DFT results

| compound | symmetry | method | remark | effective mass of electrons [m₀] |
|---|---|---|---|---|
| Sr2Ca4Te3Se3 | C2/m | AM05 | doubtful | 0.38 |
| Ca2SeH2 | I4/mmm | r2SCAN | - | 0.50 |